Simulation summary

r2SCAN+D3(BJ) predicts that trigonal elemental selenium in P3_121 (at 6 GPa) (remark: without LO-TO splitting) has a highest zone-center phonon frequency of 214 cm-1. In experiments on Se (trigonal selenium, P3121) at ambient pressure, the highest zone-centre phonon is 237 cm⁻¹ (single crystal, A1, Raman). DFT-r2SCAN gives ThLi2K2O4 in C2/m (remark: doubtful) a hole mass (harmonic mean over directions) of 4.985 m_e. DFT-HSE06 gives Ni2Pt2Mo in C2/m a calculated band gap of 0.00 eV. DFT (LDA) gives Ga3AlSe4F4 in P3m1 a mean electron effective mass of 0.22 m_e. N12 predicts that V3O4 in I4/mmm (fixed Ti3O4 cell) (remark: doubtful) has a density of states within about 0.2 eV of the Fermi level of 0.914 states/eV per atom, a spin polarisation near the Fermi level of 31.14 % and a largest spin moment on one atom of 1.499 μB. PET-OMat-S (machine-learned potential) predicts that SrRhSi in P4/nmm (on the lattice of SrCoSi) (remark: without LO-TO splitting) has a highest zone-center phonon frequency of 370 cm-1. DFT-PBEsol predicts that Ga2InAlN2As2 in Pm has a density of states within about 0.2 eV of the Fermi level of 0.027 states/eV per atom. DFT-PBEsol gives GaIn3ScN5 in R3m (-1.5% isotropic strain within the (0001) plane) a lowest optical phonon at the zone centre (negative if imaginary) of 47.80 cm⁻¹. DFT (LDA) gives Pb5S2Se3 in Immm (remark: doubtful: the gap is so narrow that the bands may be inverted) a mean electron effective mass of 0.11 m_e. DFT-HSE06 gives InZn2CuS4 in I-42m (fixed CuZn2GaS4 cell) a calculated smallest direct gap of 2.329 eV. DSH gives InAl3Sb4 in P3m1 a calculated band gap of 1.22 eV. DFT-PBEsol predicts that tetragonal potassium niobium oxide has a lowest optical phonon at the zone centre (negative if imaginary) of -116.2 cm⁻¹, a mean electronic relative permittivity of 5.757, a long-wavelength refractive index (mean over directions) of 2.399 and a birefringence (extraordinary less ordinary index) of -0.226. Measurements on KNbO3 (Amm2) find an electronic permittivity of 4.69 and a refractive index of 2.3. Measurements on KNbO3 (orthorhombic, Amm2) find a size of the birefringence of 0.1789 (single crystal, at 532 nm).